At the r²SCAN level, orthorhombic intermetallic ZrTiW12 (space group Cmmm) shows a mean distance from Zr to its 8 nearest neighbours of 2.817 Å.